PET-OMAD-S (machine-learned potential) predicts that CaMgPd₂Al₂ (P3̄m1, no. 164) has an isotropic shear modulus μ (Hill approximation) of 33.36 GPa, a Young's modulus (Voigt–Reuss–Hill average) of 86.03 GPa, a C11 of 151.1 GPa, a C12 of 60.83 GPa, a C13 of 41.94 GPa and a C33 of 72.13 GPa.
LDA gives LiCaAs (P6̄m2, no. 187) an isotropic shear modulus μ (Hill approximation) of 31.49 GPa, a Young's modulus (Voigt–Reuss–Hill average) of 77.92 GPa, a C11 of 115.7 GPa, a C12 of 34.73 GPa and a C13 of 9.54 GPa.
PET-MAD-S 1.6+D3(BJ) (machine-learned potential) gives MgCdHgTe₃ (Cm, no. 8) an isotropic shear modulus μ (Hill approximation) of 11.97 GPa, a Young's modulus (Voigt–Reuss–Hill average) of 32.69 GPa, a Poisson's ratio (Voigt–Reuss–Hill average) of 0.365, an aggregate compressional wave velocity VP of 3.105 km/s, a vt (polycrystal) of 1.431 km/s and a Debye temperature from elastic wave velocities of 148.0 K.
PET-MAD-S 1.6 (machine-learned potential) predicts that Zr4RuAlN2 (P-6m2) has an isotropic shear modulus μ (Hill approximation) of 91.26 GPa, a Young's modulus (Voigt–Reuss–Hill average) of 229.7 GPa, a C11 of 293.8 GPa, a C12 of 83.25 GPa, a C13 of 97.27 GPa and a C33 of 284.9 GPa.